Formula	System	Method	Remark	log10(equilibrium coverage) of the molecularly adsorbed species at 250 °C, as a fraction of sites and with reactions neglected
amorphous SiO₂ surface bearing 4.1 OH groups per nm²	tricarbonyl(2,3-dimethylbutadiene)ruthenium adsorbed on a full inhibitor layer of butylphosphonic acid (bound by BuPO3H2 + OH* → PC4H10O3* + H2O; 3.4 per nm²), less one molecule per cell,, A = 1.45 nm², P = 10 Pa	transition-state theory on r2SCAN+rVV10	not checked against measurements; one patch of a glass that a learned potential made; the slab has a lower form; with estimated vibrations	-7.5